Simulation summary

PtNi2Ge4 (R-3m), -2.4% biaxial strain in the (0001) plane by r2SCAN meta-GGA -> density of states N(E) averaged over approximately EF ± 0.2 eV 0.323 states/eV per atom, total energy per atom referenced to zero strain 16.19 meV per atom, direction-averaged in-plane stress σip (positive for tension) -7.340 GPa